transition-state theory on r2SCAN+rVV10 predicts that the reaction Hf(NEtMe)4 → HfC12H32N4* (in which the surface's N-Si bond parts; Hf(NEtMe)4 = tetrakis(ethylmethylamido)hafnium) on amorphous Si3N4 with 4.3 NH2 and 4.3 NH per nm² (2.33 nm² cell, gas at 10 Pa) (remark: this method missed its lab check on sticking probabilities; its edge-sharing tetrahedra may be unusually reactive; one patch of a glass that a learned potential made; other bonds change too; the slab has a lower form; with estimated vibrations) has a log10 of the net rate per site in s⁻¹ at 150 °C, ignoring competing reactions of -7.7, a log10 of the net rate per site in s⁻¹ at 250 °C, ignoring competing reactions of -7.2, a log10 of the net rate per site in s⁻¹ at 350 °C, ignoring competing reactions of -6.8 and a log10 of the net rate per site in s⁻¹ at 450 °C, ignoring competing reactions of -6.5.
transition-state theory on optB88-vdW//r2SCAN+rVV10 predicts that the reaction O-H* + MoCl5 → O-MoCl4* + HCl at a full inhibitor layer of 1,2,4-triazole (bound by triazole + OH* → C2H2N3* + H2O; 3.4 per nm²) on amorphous SiO2 with 4.1 OH per nm² (1.45 nm² cell, gas at 10 Pa) (remark: not checked against measurements; one patch of a glass that a learned potential made; the slab has a lower form; with estimated vibrations) has a log10 of the net rate per site in s⁻¹ at 250 °C, ignoring competing reactions of -19.4, a log10 of the net rate per site in s⁻¹ at 400 °C, ignoring competing reactions of -15.0 and a log10 of the net rate per site in s⁻¹ at 550 °C, ignoring competing reactions of -12.3.
transition-state theory on rev-vdW-DF2//r2SCAN+rVV10 predicts that the reaction MoOCl4 → MoOCl3* + Cl* on bare amorphous Al$_2$O$_3$ substrate (cell footprint 1.11 nm², gas pressure set to 10 Pa) (remark: this method missed its lab check on sticking probabilities; one patch of a glass that a learned potential made; the adsorbed molecule has a nearly broken bond) has a log10 of the net rate per site in s⁻¹ at 150 °C, ignoring competing reactions of 3.2, a log10 of the net rate per site in s⁻¹ at 250 °C, ignoring competing reactions of 4.1, a log10 of the net rate per site in s⁻¹ at 350 °C, ignoring competing reactions of 4.1 and a log10 of the net rate per site in s⁻¹ at 450 °C, ignoring competing reactions of 4.1.
transition-state theory on HSE06-D3(BJ)//r2SCAN+rVV10 gives the reaction Ru(tmm)(CO)3 → Ru(tmm)(CO)2* + CO (Ru(tmm)(CO)3 = tricarbonyl(trimethylenemethane)ruthenium) at a full inhibitor layer of (dimethylamino)trimethylsilane (bound by SiMe3(NMe2) + H* → SiC3H9* + C2H7N; 2.5 per nm²) on a-HfO$_2$ slab with 6.7 surface OH per nm² (cell footprint 1.19 nm², gas pressure set to 10 Pa) (remark: not checked against measurements; a higher saddle may lie on the way; an unconfirmed saddle; one patch of a glass that a learned potential made; the separated products may be too high; with estimated vibrations) a log10 of the net rate per site in s⁻¹ at 150 °C, ignoring competing reactions of -28.9, a log10 of the net rate per site in s⁻¹ at 250 °C, ignoring competing reactions of -23.5 and a log10 of the net rate per site in s⁻¹ at 350 °C, ignoring competing reactions of -19.8.
transition-state theory on rev-vdW-DF2//r2SCAN+rVV10 predicts that the reaction Hf(OiPr)4 → Hf(OiPr)3* + OiPr* (Hf(OiPr)4 = tetraisopropoxohafnium) on clean molybdenum (110) surface (cell footprint 1.54 nm², gas pressure set to 10 Pa) (remark: this method missed its lab check on sticking probabilities; the product can fall back, so it assumes a further step that takes 1 s) has a log10 of the net rate per site in s⁻¹ at 150 °C, ignoring competing reactions of 3.9, a log10 of the net rate per site in s⁻¹ at 250 °C, ignoring competing reactions of 3.5, a log10 of the net rate per site in s⁻¹ at 350 °C, ignoring competing reactions of 3.2 and a log10 of the net rate per site in s⁻¹ at 450 °C, ignoring competing reactions of 3.0.
transition-state theory on optB88-vdW//r2SCAN+rVV10 predicts that the reaction [C2H5O]* + Ru(PhEt)(Et-chd) → [C2H5O]Ru(PhEt)* + Et-chd (Ru(PhEt)(Et-chd) = (1-ethyl-1,4-cyclohexadiene)(ethylbenzene)ruthenium) at a full inhibitor layer of ethanol (bound by EtOH → C2H5O* + ½ H2; 5.7 per nm²) on clean ruthenium (0001) surface (cell footprint 1.57 nm², gas pressure set to 10 Pa) (remark: not checked against measurements; from a constrained structure, not a true saddle; the products lie above the transition state; with estimated vibrations) has a log10 of the net rate per site in s⁻¹ at 150 °C, ignoring competing reactions of -29.3, a log10 of the net rate per site in s⁻¹ at 250 °C, ignoring competing reactions of -23.7 and a log10 of the net rate per site in s⁻¹ at 350 °C, ignoring competing reactions of -19.9.
transition-state theory on rev-vdW-DF2//r2SCAN+rVV10 gives the reaction [C4H12NSi]* + Mo(NMe2)4 → NMe2* + [C4H12NSi]Mo(NMe2)3* (Mo(NMe2)4 = tetrakis(dimethylamido)molybdenum) at a full inhibitor layer of bis(dimethylamino)dimethylsilane (bound by SiMe2(NMe2)2 → SiC4H12N* + C2H6N*; 1.3 per nm²) on clean tungsten (110) surface (cell footprint 1.48 nm², gas pressure set to 10 Pa) (remark: not checked against measurements; from a constrained structure, not a true saddle; the final products' energy is unknown; with estimated vibrations) a log10 of the net rate per site in s⁻¹ at 150 °C, ignoring competing reactions of -45.8, a log10 of the net rate per site in s⁻¹ at 250 °C, ignoring competing reactions of -38.2 and a log10 of the net rate per site in s⁻¹ at 350 °C, ignoring competing reactions of -33.1.
transition-state theory on rev-vdW-DF2//r2SCAN+rVV10 gives the reaction Ru(tmm)(CO)3 → Ru(tmm)(CO)2* + CO* (Ru(tmm)(CO)3 = tricarbonyl(trimethylenemethane)ruthenium) at a full inhibitor layer of pivalic acid (bound by tBuCOOH → C5H9O2* + ½ H2; 3.9 per nm²), less one molecule per cell, on bare TiN(100) (1.78 nm² cell, gas at 10 Pa) (remark: not checked against measurements; from a constrained structure, not a true saddle; the product can fall back, so it assumes a further step that takes 1 s; with estimated vibrations) a log10 of the net rate per site in s⁻¹ at 150 °C, ignoring competing reactions of -39.2, a log10 of the net rate per site in s⁻¹ at 250 °C, ignoring competing reactions of -34.3 and a log10 of the net rate per site in s⁻¹ at 350 °C, ignoring competing reactions of -31.0.
transition-state theory on rev-vdW-DF2//r2SCAN+rVV10 gives the reaction [C6H6N]* + MoO2Cl2 → Cl* + [C6H6N]MoO2Cl at a full inhibitor layer of aniline (bound by aniline + OH* → C6H6N* + H2O; 4.3 per nm²) on a-InGaZnO$_4$ slab with 6.9 surface OH per nm² (cell footprint 1.16 nm², gas pressure set to 10 Pa) (remark: not checked against measurements; from a constrained structure, not a true saddle; one patch of a glass that a learned potential made; the slab has a lower form; with estimated vibrations) a log10 of the net rate per site in s⁻¹ at 250 °C, ignoring competing reactions of -4.1, a log10 of the net rate per site in s⁻¹ at 400 °C, ignoring competing reactions of -3.2 and a log10 of the net rate per site in s⁻¹ at 550 °C, ignoring competing reactions of -2.6.
transition-state theory on optB88-vdW//r2SCAN+rVV10 predicts that the reaction aniline → NHPh* + H* (by N-H scission) on clean copper (110) surface (cell footprint 1.08 nm², gas pressure set to 10 Pa) (remark: r2SCAN+rVV10 missed its lab check on sticking probabilities; assumes that the H is carried off) has a log10 of the net rate per site in s⁻¹ at 150 °C, ignoring competing reactions of -0.1, a log10 of the net rate per site in s⁻¹ at 250 °C, ignoring competing reactions of 0.1, a log10 of the net rate per site in s⁻¹ at 350 °C, ignoring competing reactions of 0.0 and a log10 of the net rate per site in s⁻¹ at 450 °C, ignoring competing reactions of 0.0.
transition-state theory on HSE06-D3(BJ)//r2SCAN+rVV10 predicts that the reaction Si-H* + SiH3Cl → Si-SiH3* + HCl on H/Si(100)-(2×1) at one H per dimer atom (cell footprint 1.18 nm², gas pressure set to 10 Pa) (remark: r2SCAN+rVV10 missed its lab check on sticking probabilities; with estimated vibrations) has a log10 of the net rate per site in s⁻¹ at 150 °C, ignoring competing reactions of -15.9, a log10 of the net rate per site in s⁻¹ at 250 °C, ignoring competing reactions of -12.6, a log10 of the net rate per site in s⁻¹ at 350 °C, ignoring competing reactions of -10.2 and a log10 of the net rate per site in s⁻¹ at 450 °C, ignoring competing reactions of -8.5.
transition-state theory on HSE06-D3(BJ)//r2SCAN+rVV10 predicts that the reaction Hf(NMe2)4 → Hf(NMe2)3* + NMe2* (Hf(NMe2)4 = tetrakis(dimethylamido)hafnium) on hydroxylated monoclinic ZrO$_2$(-111) with 4.5 bridging OH nm⁻² (cell footprint 1.33 nm², gas pressure set to 10 Pa) (remark: r2SCAN+rVV10 missed its lab check on sticking probabilities; includes a rearrangement of the surface; the product can fall back, so it assumes a further step that takes 1 s; with estimated vibrations) has a log10 of the net rate per site in s⁻¹ at 150 °C, ignoring competing reactions of -3.4, a log10 of the net rate per site in s⁻¹ at 250 °C, ignoring competing reactions of -2.7, a log10 of the net rate per site in s⁻¹ at 350 °C, ignoring competing reactions of -2.3 and a log10 of the net rate per site in s⁻¹ at 450 °C, ignoring competing reactions of -2.3.
transition-state theory on r2SCAN+rVV10 predicts that the reaction [C6H5N]H* + Ru(EtCp)2 → [C6H5N]Ru(EtCp)* + EtCpH (Ru(EtCp)2 = bis(ethylcyclopentadienyl)ruthenium) at a full inhibitor layer of aniline (bound by aniline → C6H6N* + ½ H2; 3.4 per nm²) on bare WC(0001), ending in W (cell footprint 0.88 nm², gas pressure set to 10 Pa) (remark: not checked against measurements; crowded by its periodic images; the product can fall back, so it assumes a further step that takes 1 s; with estimated vibrations) has a log10 of the net rate per site in s⁻¹ at 150 °C, ignoring competing reactions of -17.6, a log10 of the net rate per site in s⁻¹ at 250 °C, ignoring competing reactions of -17.0 and a log10 of the net rate per site in s⁻¹ at 350 °C, ignoring competing reactions of -15.4.
transition-state theory on HSE06-D3(BJ)//r2SCAN+rVV10 predicts that the reaction Hf(NMe2)4 → Hf(NMe2)3* + NMe2* (Hf(NMe2)4 = tetrakis(dimethylamido)hafnium) on a-TiO$_2$ slab with 4.1 surface OH per nm² (cell footprint 1.46 nm², gas pressure set to 10 Pa) (remark: r2SCAN+rVV10 missed its lab check on sticking probabilities; one patch of a glass that a learned potential made; the product can fall back, so it assumes a further step that takes 1 s; with estimated vibrations) has a log10 of the net rate per site in s⁻¹ at 150 °C, ignoring competing reactions of -6.8, a log10 of the net rate per site in s⁻¹ at 250 °C, ignoring competing reactions of -5.2, a log10 of the net rate per site in s⁻¹ at 350 °C, ignoring competing reactions of -6.0 and a log10 of the net rate per site in s⁻¹ at 450 °C, ignoring competing reactions of -7.8.